DFT results

BEEF-vdW gives TiNbAl2 intermetallic (P4/mmm, tetragonal) (3 + 3 superlattice) an elastic constant C11 of 266.6 GPa, an elastic constant C12 of 49.86 GPa, an elastic constant C13 of 87.85 GPa, an elastic constant C33 of 200.1 GPa and an elastic constant C44 of 113.0 GPa.